First-principles data

Crystal  Case  Theory  Remark  Result
unsupported (011) nanosheet comprising 8 cationic layers of orthorhombic Pca21-HfO2  polar c axis, 1×2 supercell, 1 OH⁻ adsorbed on the positive surface and as many H⁺ on the negative surface per 74 Å² cell  r²SCAN+rVV10  not checked against measurements; sensitive to the arrangement of H  vacuum level offset ΔE_vac (positive polar face minus negative polar face) -0.39 eV
(101)-oriented alpha-cristobalite SiO2 with a silanol number of 4.9 OH/nm2 (all single silanols)  reaction O-WF5* + Me2NNH2 → O-WF4(NHNMe2)* + HF (co-reactant's ligand exchange; following O-H* + WF6 → O-WF5* + HF; the grafted W is bonded to one O of the surface), 1.63 nm² supercell  transition-state theory on RPBE//r²SCAN+rVV10  r2SCAN+rVV10 missed its lab check on barriers  base-10 logarithm of the forward reaction rate constant (s⁻¹) from the adsorbed complex at 100 °C -12.7; base-10 logarithm of the forward reaction rate constant (s⁻¹) from the adsorbed complex at 200 °C -7.8; base-10 logarithm of the forward reaction rate constant (s⁻¹) from the adsorbed complex at 300 °C -4.6; base-10 logarithm of the forward reaction rate constant (s⁻¹) from the adsorbed complex at 400 °C -2.4